Computed values

Calculations on TiZnBaSe$_{4}$ [P4/nbm] with r2SCAN+rVV10 yield a net magnetic moment μ of 0.00 μB per atom.

Calculations on SmCu4Al8 [I4/mmm] with BEEF-vdW (remark: 4f moments left out) yield a net magnetic moment μ of 0.00 μB per atom.

With r2SCAN+rVV10, we obtain for In$_{2}$Ni$_{11}$Te$_{4}$ [Amm2] a net magnetic moment μ of 0.00 μB per atom.

With r²SCAN, we obtain for ThSiSe [I4/mmm] a net magnetic moment μ of 0.00 μB per atom.

Calculations on orthorhombic bismuth triselenide [Pnma] with r2SCAN+rVV10 yield a net magnetic moment μ of 0.00 μB per atom.

With r²SCAN, we obtain for FeNbSi [Pnma] a net magnetic moment μ of 0.00 μB per atom.

With r²SCAN, we obtain for CsNaPd4P4 [Amm2] a net magnetic moment μ of 0.00 μB per atom.

With r²SCAN, we obtain for Ca2YMg4Ge4 [Immm] a net magnetic moment μ of 0.00 μB per atom.

Calculations on Na3Tb3ThCl16 [C2] with r²SCAN (remark: 4f moments left out) yield a net magnetic moment μ of 0.00 μB per atom.

With DFT-LDA, we obtain for In$_{4}$Ir$_{4}$Sc [R$\bar{3}$m] a net magnetic moment μ of 0.00 μB per atom.

With r²SCAN, we obtain for YbHCl [P4/nmm] a net magnetic moment μ of 0.00 μB per atom.

Calculations on Rb$_{4}$SiO$_{4}$ (rubidium orthosilicate) [I$\bar{4}$] with r²SCAN yield a net magnetic moment μ of 0.00 μB per atom.